Calculated properties

A surface Hf atom (bonded to 6 O, and to N of the adsorbate; 1.8 Å below the adsorbate-free surface's top heavy atom) beside intact adsorbed trisilylamine on hydroxylated (-111) surface of monoclinic HfO2 with 2.3 terminal and 2.3 bridging OH groups per nm² (at a coverage of 0.76/nm²) was studied in r2SCAN+rVV10, where its shortest Hf–O bond equals 2.06 Å, its largest bonded Hf–O distance equals 2.28 Å and its d(Hf–N_ads) equals 2.43 Å.